DFT results

hexagonal NaLiTe (space group P-62m, hexagonal) was studied in DD-RSH-CAM, where its theoretical largest Eg near the Fermi energy equals 3.565 eV and its theoretical HOMO-LUMO gap equals 3.565 eV.
tetragonal Hf₃Mn₂Ag (110) (space group P4/mmm, tetragonal) (4.4 Å film) was studied in WC, where its DOS near EF (about ±0.2 eV) equals 1.101 states/eV per atom, its electron spin polarization in an energy window around EF equals -31.86 % and its largest single-site spin moment (m_max) equals 1.758 Bohr magnetons.
D024 ZrPd₃ (space group P6₃/mmc, hexagonal) was studied in WC, where its DOS near EF (about ±0.4 eV) equals 0.199 states/eV per atom.
The neutral C interstitial in orthorhombic Sc₄PdGa₃ (space group Pmm2, orthorhombic) (32-atom cell) was studied in optB88-vdW, where its DOS near EF (about ±0.4 eV) equals 0.735 states/eV per atom.
Within r2SCAN, cubic Hf₂Ir (space group Fd-3m, cubic) is found to have a DOS near EF (about ±0.4 eV) of 0.784 states/eV per atom.
A (110) slab of cubic TaO (tantalum(II) oxide) (space group Pm-3m, cubic) (6.9 Å film) was studied in AM05, where its work function φ equals 2.91 eV.
Within PET-OMat-S (machine-learned potential), Pb replacing Bi (next to 4 Se and 2 Te) in monoclinic Bi₃TeSe₃ (space group P2₁/m, monoclinic) (1 in 12) is found to have a substitutional energy of -0.50 eV.
Within rMS-RPBEl, a neutral vacancy on the Hf sublattice in tetragonal HfTa₂MoC₄ (space group I-4m2, tetragonal) (32-atom cell) is found to have a DOS near EF (about ±0.4 eV) of 0.249 states/eV per atom.
Within PBEsol, Y substituting for Sc (next to 1 As, 3 P and 2 S) in Sc6As2P3S (space group P-1) (1 in 18) is found to have a DOS near EF (about ±0.4 eV) of 0.209 states/eV per atom.
A neutral vacancy on the Se sublattice (site 1 of 2) in tetragonal YScCu₂O₂Se₂ (space group P4mm, tetragonal) (32-atom cell, from the pure elements) was studied in r2SCAN, where its E_f equals 2.33 eV.
A neutral Mg-on-La antisite defect (12-fold site) in tetragonal MgLa₃Ag₄ (space group P4/mmm, tetragonal) (32-atom cell, from the pure elements) was studied in r2SCAN+D3(BJ)+SOC (remark: doubtful: it includes the strain energy of another functional's geometry), where its E_f equals 0.30 eV.
Within LDA, the (101) surface of ZrAu (space group P4/nmm) (12.2 Å film) is found to have a DOS near EF (about ±0.2 eV) of 0.773 states/eV per atom.
tetragonal YZr₄Ru₅ (101) (space group P4/mmm, tetragonal) (9.6 Å film) was studied in HISS, where its DOS near EF (about ±0.2 eV) equals 0.255 states/eV per atom.
monoclinic Ti₆CoRu₇Al₂ (space group C2, monoclinic) was studied in HISS, where its theoretical energy band gap equals 0.00 eV.
Within SevenNet-l3i5 (machine-learned potential), rhombohedral BaZn₂Al (space group R-3m, rhombohedral) is found to have a modulus of rigidity (Hill average) of 13.39 GPa, a VRH-averaged elastic modulus E of 35.62 GPa, an elastic modulus C11 of 62.38 GPa, an elastic modulus C12 of 27.70 GPa, an elastic modulus C13 of 19.63 GPa and an elastic modulus C33 of 56.97 GPa.
Within HSE06, Fe replacing Mn in orthorhombic FrRbMnF₅ (space group Pmmm, orthorhombic) (1 in 4) is found to have an a of 4.183 Å, a unit-cell parameter b of 6.139 Å, a unit-cell parameter c of 6.731 Å, a mean dopant–neighbour distance over the 4 closest atoms of 1.925 Å and a lattice volume change on a per-atom basis of 0.336 %.
Within HSE06, Cd substituting for Ag in TiAg2 (space group P6/mmm) (1 in 18) (remark: doubtful: the cells may differ in a second way, such as a distortion that only some of them made, so their differences needn't come from the stated change) is found to have a DOS near EF (about ±0.4 eV) of 0.560 states/eV per atom.
Within r2SCAN+D3(BJ)-ATM, tetragonal YRuRh₂C (space group P4/mmm, tetragonal) (remark: doubtful: the average over energy may be far from the value at the Fermi level itself, and can even change the other way) is found to have a DOS near EF (about ±0.4 eV) of 0.524 states/eV per atom.
In the lab, Y2O3 (Ia-3) shows a band gap of 5.6 eV (approximate). monoclinic Y2O3 (space group C2/m) was studied in HSE06, where its theoretical energy band gap equals 5.63 eV.
tetragonal Sc₃RhCo₂ (101) (space group P4/mmm, tetragonal) (8.9 Å film) was studied in PBEsol+DMFT, where its max. long-lived d moment (PM state) equals 0.442 Bohr magnetons, its highest instantaneous on-site magnetic moment of the d electrons equals 1.435 Bohr magnetons and its quasiparticle mass enhancement equals 1.431.
Within PBEsol, NbV7Pd (space group Imm2) is found to have a theoretical energy band gap of 0.00 eV.
cubic RuRhZnSn (110) (space group F-43m, cubic) (4.4 Å film) was studied in PBEsol, where its work function φ equals 4.76 eV.
Within PET-OMAD-S (machine-learned potential), Y5Zn (space group P4/mmm) is found to have an elastic modulus C44 of 34.85 GPa, a Poisson's ratio (Hill) of 0.244, a polycrystalline longitudinal elastic wave velocity vl of 3.863 km/s, a transverse acoustic velocity vT in polycrystalline form of 2.247 km/s and a Debye characteristic temperature from elastic data of 244.6 K.
Within OFR2, tetragonal TiMoCu (100) (space group P4/nmm, tetragonal) (7.8 Å film) (remark: doubtful: it includes the strain energy of another functional's geometry) is found to have an E_surf of 2.72 J/m^2.